{"formula": "monoclinic ordered Hf0.5Zr0.5O2 (100) surface", "sg": "C2/m", "case": "5.9 Å thick film", "xc": "PBE", "remark": "doubtful: the cells may differ in a second way, such as a distortion that only some of them made, so their differences needn't come from the stated change", "surface energy [J/m^2]": 0.8}
{"formula": "trigonal Ti3CN2 (10-10) surface", "sg": "P-3m1", "case": "10.5 Å thick film", "xc": "optB88-vdW", "remark": "doubtful: it includes the strain energy of another functional's geometry", "surface energy [J/m^2]": 3.3}
{"formula": "m-hafnium oxide (001) surface", "case": "5.2 Å thick film", "xc": "PBEsol", "surface energy [J/m^2]": 1.5}
{"formula": "monoclinic MoP2 (molybdenum diphosphide)", "sg": "C2/m", "case": "(100) surface plane, 11.1 Å thick film", "xc": "r²SCAN", "remark": "doubtful: it includes the strain energy of another functional's geometry", "surface energy [J/m^2]": 1.6}
{"formula": "trigonal ordered Ga0.5Al0.5Bi (11-20) surface", "sg": "P3m1", "case": "6.7 Å thick film", "xc": "PBEsol", "surface energy [J/m^2]": 0.4}
{"formula": "chalcopyrite cadmium germanium arsenide (110) surface", "case": "8.4 Å thick film", "xc": "MS2", "remark": "doubtful: it includes the strain energy of another functional's geometry", "surface energy [J/m^2]": 0.6}
{"formula": "CaMnFeP2", "sg": "I-4m2", "case": "(100) surface, 5.7 Å film", "xc": "PET-OMat-S (machine-learned potential)", "surface energy [J/m^2]": 1.6}
{"formula": "monoclinic ZnSeO4 (zinc selenate)", "sg": "P2/c", "case": "(001) surface plane, 9.6 Å thick film", "xc": "PBE", "remark": "doubtful: the cells may differ in a second way, such as a distortion that only some of them made, so their differences needn't come from the stated change", "surface energy [J/m^2]": -0.8}
{"formula": "hcp nickel (10-10) surface", "sg": "P6_3/mmc", "case": "17.2 Å thick film", "xc": "PBE", "surface energy [J/m^2]": 2.0, "measured": "Ni (Fm-3m): mean surface energy 1.9 J/m² (at high temperature, weighted wire creep)"}
{"formula": "rhombohedral ordered AlAs0.8Sb0.2 (11-20) surface", "sg": "R3m", "case": "6.1 Å thick film", "xc": "PBEsol", "surface energy [J/m^2]": 0.8}
{"formula": "Y2PtZn", "sg": "P4/mmm", "case": "(110) surface, 12.6 Å film", "xc": "PBE", "surface energy [J/m^2]": 1.0}
{"formula": "cubic Li2AgIn (110) surface", "sg": "F-43m", "case": "9.2 Å thick film", "xc": "SevenNet-l3i5 (machine-learned potential)", "surface energy [J/m^2]": 0.5}